Calculated properties

Q: What does RPBE give for zinc-blende SiGe in F-43m?
A: The VRH shear modulus G is 57.37 GPa, the Young's modulus (Voigt–Reuss–Hill average) is 136.1 GPa and the second-order elastic constant C44 is 69.68 GPa.

Task: estimate the PET-OMat-S (machine-learned potential) result for VPdSi in P6̄2m (remark: not the ground state).
Answer: VRH shear modulus G 69.45 GPa, Young's modulus (Voigt–Reuss–Hill average) 181.5 GPa, second-order elastic constant C11 252.6 GPa, second-order elastic constant C12 107.9 GPa, second-order elastic constant C13 131.9 GPa and second-order elastic constant C33 176.4 GPa

Q: What does PET-MAD-S 1.6 (machine-learned potential) give for TaNbP₂ in Cm?
A: The VRH shear modulus G is 93.30 GPa and the Young's modulus (Voigt–Reuss–Hill average) is 236.6 GPa.

Q: What does PET-OMat-S (machine-learned potential) give for In₃GaAlN₅ in R3m?
A: The VRH shear modulus G is 66.72 GPa, the Young's modulus (Voigt–Reuss–Hill average) is 172.1 GPa, the second-order elastic constant C11 is 234.7 GPa, the second-order elastic constant C12 is 85.66 GPa, the second-order elastic constant C13 is 73.21 GPa and the second-order elastic constant C33 is 295.1 GPa.